Simulation summary

Within DFT (PBEsol), the (110) surface of TiCoNiGa [F-43m] (6.1 Å film) is found to have a magnetic moment of 0.00 μ_B/atom.

Within HSE06 hybrid DFT, monoclinic MnAsS4 [C2/m] is found to have a magnetic moment of 0.35 μ_B/atom.

The (010) surface of GdF3 [Pnma] (10.4 Å film) was studied in HSEsol, where its magnetic moment equals 1.75 μ_B/atom.

Within DFT (PBEsol), half-Heusler TmAuSn is found to have a magnetic moment of 0.51 μ_B/atom.